Simulation summary

Crystal	Symmetry	System	Theory	Remark	Surface energy [J/m²]	measured
hcp silver	P6_3/mmc, no. 194	(0001) surface plane, 14.4 Å film	PBEsol	doubtful: it includes the strain energy of another functional's geometry	1.0	Ag (Fm-3m): mean surface energy = 1.1 J/m² (at the melting point)
orthorhombic BaCa2As2	Cmc2_1, no. 36	(100) surface plane, 9.3 Å film	SevenNet-l3i5 (machine-learned potential)	-	0.5	-
BaCoFeAs2	I-4m2	(100) surface, 5.8 Å film	CHGNet 0.3.0 (machine-learned potential)	-	0.6	-
TiAl	P-6m2	(11-20) surface, 10.1 Å film	LDA	doubtful: it includes the strain energy of another functional's geometry	1.7	-